Computed values

[r²SCAN+U] Cu2HgO4 [I41/a, No. 88]: formation energy = -0.54 eV/atom
[r2SCAN meta-GGA] Fe6Ga2Al [C2/m, No. 12]: formation energy = -0.13 eV/atom